DFT results

Ti₂GaAl₅Ge (space group No. 119); DFT-r2SCAN; volume: 16 Å³/atom
Ti₆Ru₃ZnAl₂ (space group No. 139), (114) face; DFT-r2SCAN; work function: 4.1 eV
Mg₂CdZnTe₄ (space group No. 111); r2SCAN+rVV10; formation energy: -0.8 eV/atom
ZrCl₄ (zirconium(IV) chloride) (space group No. 14); r2SCAN+rVV10; bulk modulus: 16 GPa
Pt2Ga3 (space group R-3m), (0001) surface; r2SCAN+rVV10; work function: 4.6 eV
VMn₈Si₂B₉ (space group No. 63); DFT-r2SCAN; volume: 9 Å³/atom
tetragonal dysprosium pyrogermanate; a learned potential, on slabs that it relaxed and DFT didn't; mean surface energy of the equilibrium shape, from slabs that a learned potential relaxed and DFT didn't: 1.37 J/m²; share of the equilibrium shape on its main form of face, from slabs that a learned potential relaxed and DFT didn't: 60 %; flatness of the equilibrium shape, from slabs that a learned potential relaxed and DFT didn't: 1.15; elongation of the equilibrium shape, from slabs that a learned potential relaxed and DFT didn't: 1; sphericity of the equilibrium shape, from slabs that a learned potential relaxed and DFT didn't: 0.92
Ti6Ta3Sn4C6 (space group R-3m); DFT-r2SCAN; magnetic moment: 0.0 μB/atom
ZnHf₄N₃ (space group No. 194); DFT-r2SCAN; density: 12.61 g/cm³; energy above competing phases: 62 meV/atom; cohesive energy: 6.63 eV/atom; states at Fermi level: 0.32 per eV per atom
Zr₅Al₁₃Ge₂ (space group No. 87); DFT-r2SCAN; density: 4.58 g/cm³; energy above competing phases: 30 meV/atom; cohesive energy: 4.63 eV/atom; states at Fermi level: 0.25 per eV per atom
NdCu3Ni4O12 (space group Im-3); DFT-r2SCAN; formation energy: -1.3 eV/atom
PbCd₂S₃ (space group No. 31), carriers: holes; HSE06 with spin-orbit coupling where it matters, averaged at 300 K, over all directions; mean hole mass in HSE06: 1.39 mₑ